DFT results

- SrAuZnGa2 in No. 119, neutral vacancy on the gallium sublattice, pure-element reservoirs, 25-atom supercell: MACE-MPA-0 (machine-learned potential) ΔE_f 0.97 eV